Computed values

Q: What does DFT (PBEsol) give for randomly distributed Ru_Al substitutional defects in Ru2Al3 in I4/mmm (c = 3.0/100 per lattice site, or 5% relative to Al sites only)?
A: The volumetric mass density is 7.24 g/cc and the relative volume difference from the pristine crystal with the same number of sites (uncertain by 0.5 percentage points or more) is 0.1 %.

Q: What does rev-vdW-DF2 give for solid W(C5Me5)(C4H6)(NO) (C4H6 has SMILES C=CC=C) (hypothetical P21/c molecular crystal with 4 formula units in the primitive cell, packing taken from the Mo analog)?
A: The dens. is 1.974 g/cc and the unique-axis cell parameter is 13.233 Å.

Q: What does r2SCAN+rVV10 give for Hf0.5Zr0.5O2:Sc (Pca2₁, 6.25% cation-site substitution, 1.56% of O sites vacant for charge balance) ((111) film, biaxial strain ε = -2%, one quasi-random cation arrangement in a Hf15Zr15Sc2O63 cell)?
A: The crystallographic density is 8.149 g/cc and the effective IR-active phonon frequency is 322 cm^-1.

Q: What does DFT (PBEsol) give for randomly placed Si atoms on Hf sites in HfN in Fm-3m (2.9 per 100 lattice sites, or 6% of the Hf sites)?
A: The volumetric mass density is 13.6 g/cc and the relative volume difference from the pristine crystal with the same number of sites (uncertain by 0.5 percentage points or more) is -1.2 %.

Task: estimate the r2SCAN+rVV10 result for monoclinic (P21/c) ZrO2 with Al on 6.25% of the cation sites, compensating vacancies on 1.56% of the O sites and uncompensated vacancies on 1.56% of the O sites (stress-free, one quasi-random Zr30Al2O62 cell).
Answer: crystallographic density 5.654 g/cc and effective IR-active phonon frequency 354 cm^-1

Q: What does r2SCAN+rVV10 give for tetragonal P42/nmc ZrO2 (εxx = εyy = +1% referred to the polar phase's (111) plane, this phase's own lowest-energy orientation)?
A: The crystallographic density is 6.029 g/cc and the effective IR-active phonon frequency is 198 cm^-1.

Task: estimate the r2SCAN+rVV10 result for tetragonal (P42/nmc) HfO2 with Nd on 6.25% of the cation sites and compensating vacancies on 1.56% of the O sites (clamped to the polar phase's (111) plane at +2% biaxial strain, in its own lowest orientation, one quasi-random Hf30Nd2O63 cell) (remark: the tetragonal cell is distorted, and is tetragonal only on average).
Answer: crystallographic density 10.125 g/cc and effective IR-active phonon frequency 245 cm^-1

Task: estimate the r2SCAN+rVV10 result for monoclinic P21/c HfO2 with 6.25% cation-site Er doping and 1.56% of O sites vacant for charge compensation (fully relaxed Hf30Er2O63 supercell, one special quasi-random structure).
Answer: crystallographic density 10.015 g/cc and effective IR-active phonon frequency 343 cm^-1

Task: estimate the r2SCAN meta-GGA result for the amorphous form of Ni50Ta50 (without spin polarization) (remark: not checked against measurements; a learned potential made the glass).
Answer: mass-to-volume ratio 13.91 g/cc and density of states at the Fermi level 0.83 states/(eV atom)

Task: estimate the r2SCAN+rVV10 result for monoclinic (P21/c) Hf0.5Zr0.5O2 with Ta on 6.25% of cation sites and N on 3.12% of anion sites (fully relaxed Hf15Zr15Ta2O62N2 supercell, one special quasi-random structure).
Answer: crystallographic density 8.152 g/cc and effective IR-active phonon frequency 351 cm^-1

Q: What does DFT (PBEsol) give for antisite mixing between the sublattices of NiAl in Pm-3m (long-range order parameter S = 0.91, with 1 fully ordered and 0 fully disordered)?
A: The volumetric mass density is 6.02 g/cc and the relative volume difference from the pristine crystal with the same number of sites (uncertain by 0.5 percentage points or more) is 1.2 %.

Q: What does r2SCAN+rVV10 give for HfO2 in the tetragonal P42/nmc phase with 6.25% silicon substitution on the cation sublattice (in-plane cell vectors of the polar phase's (111) plane scaled by -1% biaxial strain, own orientation of lowest energy, one special quasi-random Hf30Si2O64 cell) (remark: the tetragonal cell is distorted, and is tetragonal only on average)?
A: The crystallographic density is 10.076 g/cc and the effective IR-active phonon frequency is 130 cm^-1.

Task: estimate the r2SCAN+rVV10 result for Sr-Hf co-doped wurtzite GaN with 25% Sr and 25% Hf on the cation sites (fully relaxed Ga24Sr12Hf12N48 supercell, one special quasi-random structure).
Answer: crystallographic density 6.735 g/cc, effective polar phonon wavenumber perpendicular to c 421 cm^-1 and effective polar phonon frequency along c 367 cm^-1

Q: What does r2SCAN+rVV10 give for Mg-Nb co-doped wurtzite GaN with 16.7% Mg and 8.33% Nb on the cation sites (fully relaxed Ga36Mg8Nb4N48 supercell, one special quasi-random structure)?
A: The crystallographic density is 5.510 g/cc, the effective polar phonon wavenumber perpendicular to c is 532 cm^-1 and the effective polar phonon frequency along c is 502 cm^-1.

Q: What does r2SCAN+rVV10 give for monoclinic (P21/c) HfO2 with Al on 6.25% and Si on 3.12% of cation sites and compensating vacancies on 1.56% of O sites (fully relaxed Hf29Al2SiO63 supercell, one special quasi-random structure)?
A: The crystallographic density is 9.566 g/cc and the effective IR-active phonon frequency is 345 cm^-1.

Task: estimate the r2SCAN+rVV10 result for ZrO2:Gd (Pca2₁, 12.5% cation-site substitution, 3.12% of O sites vacant for charge balance) ((001) film, biaxial strain ε = 0%, one quasi-random cation arrangement in a Zr28Gd4O62 cell) (remark: a more distorted form of the stress-free polar phase is lower).
Answer: crystallographic density 6.200 g/cc and effective IR-active phonon frequency 281 cm^-1

Q: What does r2SCAN+rVV10 give for polar orthorhombic (Pca21) ZrO2 with La on 6.25% of the cation sites, Ge on 3.12% of the cation sites and compensating vacancies on 1.56% of the O sites (stress-free, one quasi-random Zr29La2GeO63 cell)?
A: The crystallographic density is 6.004 g/cc and the effective IR-active phonon frequency is 275 cm^-1.

Q: What does r2SCAN+rVV10 give for Ca-Zr co-doped wurtzite GaN with 4.17% Ca and 4.17% Zr on the cation sites (fully relaxed Ga44Ca2Zr2N48 supercell, one special quasi-random structure)?
A: The crystallographic density is 5.925 g/cc, the effective polar phonon wavenumber perpendicular to c is 542 cm^-1 and the effective polar phonon frequency along c is 505 cm^-1.

Task: estimate the r2SCAN+rVV10 result for monoclinic P21/c ZrO2 with 3.12% cation-site Mg doping and 1.56% of O sites vacant for charge compensation (in-plane cell vectors of the polar phase's (001) plane scaled by +3% biaxial strain, own orientation of lowest energy, one special quasi-random Zr31MgO63 cell).
Answer: crystallographic density 5.628 g/cc and effective IR-active phonon frequency 341 cm^-1

Q: What does DFT (PBEsol) give for N atoms dispersed at random in the lattice interstices of Al in Fm-3m (2.9 for every 100 atomic sites of the perfect crystal)?
A: The volumetric mass density is 2.76 g/cc and the relative volume difference from the pristine crystal with the same number of sites (uncertain by 0.5 percentage points or more) is 1.7 %.

Q: What does DFT (PBEsol) give for O atoms dispersed at random in the lattice interstices of Al3Nb in I4/mmm (D0₂₂ structure, 3.1 defects per 100 lattice sites)?
A: The volumetric mass density is 4.59 g/cc and the relative volume difference from the pristine crystal with the same number of sites (uncertain by 0.5 percentage points or more) is 1.5 %.

Q: What does rev-vdW-DF2 give for solid Ag2(thd)2(PEt3)2 (P-1 molecular crystal with 2 formula units in the primitive unit cell)?
A: The dens. is 1.365 g/cc.

Task: estimate the r2SCAN+rVV10 result for the P21/c monoclinic phase of ZrO2 with Si dopants occupying 6.25% of cation sites (in-plane cell vectors of the polar phase's (111) plane scaled by +1% biaxial strain, own orientation of lowest energy, one special quasi-random Zr30Si2O64 cell) (remark: the monoclinic phase is strongly distorted).
Answer: crystallographic density 5.513 g/cc and effective IR-active phonon frequency 263 cm^-1

Task: estimate the r2SCAN+rVV10 result for wurtzite AlN with carbon and oxygen impurities occupying 4.17% and 4.17% of the anion sublattice, respectively (Al48C2N44O2 supercell, zero stress).
Answer: crystallographic density 3.262 g/cc, effective polar phonon wavenumber perpendicular to c 666 cm^-1 and effective polar phonon frequency along c 601 cm^-1